DFT results

According to r²SCAN with HSE06 band edges, an AuZn/c-BN(110) Schottky junction (remark: this method failed its lab check) has an electron barrier of 2.34 eV and a hole barrier of 3.44 eV.

At the r²SCAN+rVV10 with HSE06 band edges level, P63/mmc Zr2InN(0001) on Cm AlGa3N4(010) [wurtzite (11-20)] (remark: this method failed a lab check: a barrier's change between two metals on one substrate) shows an electron barrier of 0.90 eV and a hole barrier of 2.84 eV.